Within HSE06 hybrid DFT, the (110) surface of FeCo2 (C2/m) (10.2 Å film) is found to have a net moment of 2.35 μB/atom. Ba3EuO10Ti4 (I4/mmm, tetragonal) was studied in r2SCAN meta-GGA, where its net moment equals 0.41 μB/atom. The (010) facet of FeGeMn (Pmmn, orthorhombic) (thickness t = 3.8 Å) was studied in DFT-LDA, where its net moment equals 1.86 μB/atom. The (110) surface of NbFeIrAl (F-43m) (4.3 Å film) was studied in DFT (PBEsol), where its net moment equals 0.00 μB/atom. The (001) facet of Mn2Ni4Zn3 (C2/m, monoclinic) (thickness t = 7.4 Å) was studied in HSE06 hybrid DFT, where its net moment equals 1.11 μB/atom. L12 CrNi3 (Pm-3m, cubic) was studied in r2SCAN meta-GGA, where its net moment equals 0.55 μB/atom. Within optB86b-vdW, a (0001) film of RuIr2Co2 (about 10 Å thick (on the ordered crystal's own axes), with Rh for the outermost Ir) is found to have a net moment of 0.79 μB/atom. Within HSE06 hybrid DFT, the (10-10) surface of Sc2Fe3Al (P63/mmc) (12.9 Å film) is found to have a net moment of 0.93 μB/atom. The (110) surface of Rh2NiGe (Fm-3m) (8.3 Å film) was studied in HISS (remark: doubtful: the run may have ended in a false, metastable or unconverged electronic or spin state), where its net moment equals 0.44 μB/atom. GaIr4SnU4 (P4/m, tetragonal) was studied in HISS, where its net moment equals 0.82 μB/atom. The (100) facet of As2Fe4Sc (P42/mnm, tetragonal) (thickness t = 10.4 Å) was studied in r2SCAN meta-GGA, where its net moment equals 1.35 μB/atom. A (001) film of CrAl2 (about 12 Å thick) was studied in DFT (PBEsol), where its net moment equals 0.81 μB/atom. Within DFT (PBEsol), the (0001) facet of CuFeO3 (R-3, rhombohedral) (thickness t = 13.6 Å) (remark: not the ground state) is found to have a net moment of 0.57 μB/atom. Within r2SCAN meta-GGA, the (11-20) facet of Co4Cu2Ni (R3m, rhombohedral) (thickness t = 6.1 Å) is found to have a net moment of 1.18 μB/atom. HfO4V (Pmc21, orthorhombic) was studied in rSCAN, where its net moment equals 0.17 μB/atom. Within DFT (PBEsol), Ca3Co4Ga2 (C2/m) is found to have a net moment of 0.39 μB/atom. Within PBEsol+SOC, CeHg3 (P63/mmc, hexagonal) is found to have a net moment of 0.19 μB/atom. The (10-10) facet of Fe2Ge (P-62m, hexagonal) (thickness t = 11.4 Å) was studied in DFT (PBEsol), where its net moment equals 1.43 μB/atom. GaNiO6Si2 (R3, rhombohedral) was studied in HSE06 hybrid DFT, where its net moment equals 0.10 μB/atom. A sheet of HfS6VZr (R3, rhombohedral) (thickness of 2 layers) was studied in r²SCAN+D3(BJ), where its net moment equals 0.11 μB/atom. Within r2SCAN meta-GGA, the (001) facet of CrIr4 (I4/m, tetragonal) (thickness t = 7.5 Å) is found to have a net moment of 0.37 μB/atom. Within HSE06 hybrid DFT, the (111) surface of TbB6 (Pm-3m) (7.1 Å film) (remark: doubtful: the cells may be in different spin or electronic states, so their differences needn't come from the stated change) is found to have a net moment of 0.87 μB/atom. FeGa5Ru4 (P4/mmm, tetragonal) was studied in DFT (PBEsol), where its net moment equals 0.13 μB/atom. AsI6MnTl (P312, trigonal) was studied in PBEsol+SOC, where its net moment equals 0.55 μB/atom.